First-principles data

formula, symmetry, method, remark, result
ZrVCu₂Ga₄, "P4mm, #99", r2SCAN, "doubtful: the cells may be in different spin or electronic states, so their differences needn't come from the stated change", "near-Fermi-level density of states (DOS, window half-width ≈ 0.4 eV) 0.512 states/eV per atom"
LaOsGe₃, "I4mm, #107", PET-OMat-S (machine-learned potential), -, atomic volume 20.6 A^3/atom